DFT results

| crystal | symmetry | case | method | remark | adsorption energy per F atom (against ½ F2, negative if bound, without zero-point energy) [eV] |
|---|---|---|---|---|---|
| TaN (tantalum nitride) | No. 187 | freestanding 1.3-nm-thick (0001)-oriented thin film, ordered array of 6.7 fluorine adatoms per nm² on the upper face of 9 atomic layers ending in tantalum on both sides | PBEsol on rescaled r2SCAN geometries | not checked against measurements | -4.90 |
| Co | P63/mmc | free-standing 1.19 nm thick (0001) film, 6 atomic layers, with 9.6 F atoms/nm² adsorbed in an ordered layer on the top face | RPBE on rescaled PBEsol geometries | not checked against measurements | -2.81 |